r2SCAN run on Si₂CGe (space group R3m), +4.5% (0001) biaxial strain finished: density of states within about 0.2 eV of the Fermi level = 0.053 states/eV per atom